Simulation summary

Within PBEsol on HSE06 geometries, Si on C's site next to a vacancy of C in 4H-SiC (P63mc) (4H polytype, charge +1, spin 1/2, on the quasi-cubic site of C and the quasi-cubic site of C, about C1 symmetry, nucleus: C with 4 Si at 1.84 to 1.91 Å, 1.84 Å from the atom with the most spin) is found to have an isotropic HFCC for ¹³C of 12.6 MHz, a ¹³C anisotropic hyperfine parameter b (A∥ = a + 2b) of 3.23 MHz and a Voronoi atomic spin population ρ of 0.034 electrons.